First-principles data

transition-state theory on ωB97M-V//r²SCAN+rVV10 with a CCSD(T) cluster correction run on Si0.5Ge0.5(100)-(2×1), with one F on each dimer atom, etch step (*Ge)2GeF2 + HF(g) → (*Ge)GeF3 + *GeH (HF breaking the Ge-Ge back bond; once the site has reacted with 1 F2), 1.22 nm² cell (remark: r2SCAN+rVV10 missed its lab check on barriers; one random arrangement of the alloy) finished: log10 of the rate of passing over the activation barrier in s⁻¹ per available site, gas reactant at 1 Torr, 25 °C = -25.2, log10 of the rate of passing over the activation barrier in s⁻¹ per available site, gas reactant at 1 Torr, 250 °C = -13.1, log10 of the rate of passing over the activation barrier in s⁻¹ per available site, gas reactant at 1 Torr, 600 °C = -6.6, log10 of the kinetic constant in s⁻¹ for the adsorbed molecule passing over the barrier at 25 °C = -23.1, log10 of the kinetic constant in s⁻¹ for the adsorbed molecule passing over the barrier at 250 °C = -7.7, log10 of the kinetic constant in s⁻¹ for the adsorbed molecule passing over the barrier at 600 °C = 0.4
transition-state theory on HSE06-D3(BJ)//r²SCAN+rVV10 run on α-cristobalite SiO₂(101) with 4.9 single Si-OH groups per nm², etch step (*O)3Si(OH) + HBr(g) → (*O)3SiBr + H2O(g) (HBr replacing OH), cell area 1.63 nm² (remark: r2SCAN+rVV10 missed its lab check on barriers) finished: log10 of the rate of passing over the activation barrier in s⁻¹ per available site, gas reactant at 1 Torr, 25 °C = -9.8, log10 of the rate of passing over the activation barrier in s⁻¹ per available site, gas reactant at 1 Torr, 250 °C = -4.6, log10 of the rate of passing over the activation barrier in s⁻¹ per available site, gas reactant at 1 Torr, 600 °C = -1.7, log10 of the kinetic constant in s⁻¹ for the adsorbed molecule passing over the barrier at 25 °C = -6.1, log10 of the kinetic constant in s⁻¹ for the adsorbed molecule passing over the barrier at 250 °C = 2.0, log10 of the kinetic constant in s⁻¹ for the adsorbed molecule passing over the barrier at 600 °C = 6.2
transition-state theory on HSE06-D3(BJ)//r²SCAN+rVV10 run on otherwise H-passivated Si(001)-2×1 surface with non-rebonded SB steps, reaction SiH3Cl(g) → SiH2Cl* + H* (dissociative adsorption) at two neighbouring atoms of a step's edge (bare Si and bare Si), surface supercell of 4.73 nm² (remark: r2SCAN+rVV10 missed its lab check on barriers; a spin crossing wasn't calculated; its electronic state is in doubt) finished: log10 of the gas-surface reaction rate in s⁻¹ per free site at a reactant gas pressure of 1 Torr and 400 °C = 4.3, log10 of the gas-surface reaction rate in s⁻¹ per free site at a reactant gas pressure of 1 Torr and 600 °C = 4.0, log10 of the gas-surface reaction rate in s⁻¹ per free site at a reactant gas pressure of 1 Torr and 800 °C = 3.9, log10 of the gas-surface reaction rate in s⁻¹ per free site at a reactant gas pressure of 1 Torr and 1000 °C = 3.8, log10[k(400 °C)/s⁻¹], starting from the adsorbed state = 11.3, log10[k(600 °C)/s⁻¹], starting from the adsorbed state = 11.5
transition-state theory on rev-vdW-DF2//r²SCAN+rVV10 run on clean InP(110), reaction CBr4(g) → CBr3* + Br* (dissociative adsorption; CBr3 goes to the P atom and Br to the In atom) at two top atoms that surface each other across a trough (bare In and bare P), 1.47 nm² cell (remark: r2SCAN+rVV10 missed its lab check on barriers; its electronic state is in doubt) finished: log10 of the gas-surface reaction rate in s⁻¹ per free site at a reactant gas pressure of 1 Torr and 400 °C = 1.4, log10 of the gas-surface reaction rate in s⁻¹ per free site at a reactant gas pressure of 1 Torr and 550 °C = 1.6, log10 of the gas-surface reaction rate in s⁻¹ per free site at a reactant gas pressure of 1 Torr and 700 °C = 1.8, log10[k(400 °C)/s⁻¹], starting from the adsorbed state = 8.4, log10[k(550 °C)/s⁻¹], starting from the adsorbed state = 9.4, log10[k(700 °C)/s⁻¹], starting from the adsorbed state = 10.1